{"compound": "rock-salt YSe", "system": "(001) slab, 8.5 Å thick film", "method": "DFT-LDA", "remark": "doubtful: it includes the strain energy of another functional's geometry", "surface formation energy [J m⁻²]": 0.70}
{"compound": "D022 VAl3", "space_group": "I4/mmm", "system": "Sc substituting for V, 1 in 9", "method": "DFT (r2SCAN)", "a [Å]": 3.766, "c [Å]": 8.321, "⟨d⟩ from the doped site to its 12 NNs [Å]": 2.806, "volume change per atom [%]": 2.158}